Computed values

crystal; theory; remark; result
bimolecular gas-phase abstraction step SiH3 + SiBr4 → SiH3Br + SiBr3; r2SCAN-D4//ωB97X-D3(BJ); -; ΔrH(298 K) -20.8 kJ/mol
HCl adsorbate on Al3Ta(110), Al-terminated; r2SCAN+rVV10//rev-vdW-DF2; the same calculation in rev-vdW-DF2 missed its lab check; chemisorption or physisorption energy (negative if bound) -0.27 eV